{"compound": "β-InSe", "space_group": "P63/mmc", "method": "strained cells' levels (r2SCAN, without spin-orbit coupling)", "deformation potential Ξ of the conduction band [eV]": 3.7}
{"compound": "CsS2Sb", "space_group": "#14", "method": "strained cells' levels (r2SCAN, without spin-orbit coupling)", "deformation potential Ξ of the conduction band [eV]": 2.4}
{"compound": "BeO4Y2", "space_group": "#62", "method": "strained cells' levels (r2SCAN, without spin-orbit coupling)", "deformation potential Ξ of the conduction band [eV]": 3.1}
{"compound": "calcium orthogermanate (Ca2GeO4)", "space_group": "#62", "method": "strained cells' levels (r2SCAN, without spin-orbit coupling)", "deformation potential Ξ of the conduction band [eV]": 1.6}
{"compound": "Cu2MgSiTe4", "space_group": "#121", "system": "temperature: 300, bands: hse06, carriers: electrons, doping: 19", "method": "strained cells' levels (r2SCAN, without spin-orbit coupling)", "deformation potential Ξ of the conduction band [eV]": 3.4}
{"compound": "AlGaSb2", "space_group": "#160", "method": "strained cells' levels (r2SCAN, without spin-orbit coupling)", "deformation potential Ξ of the conduction band [eV]": 5.5}
{"compound": "SSiTe", "space_group": "#2", "system": "temperature: 600, bands: hse06, carriers: electrons, doping: 19", "method": "strained cells' levels (r2SCAN, without spin-orbit coupling)", "deformation potential Ξ of the conduction band [eV]": 0.4}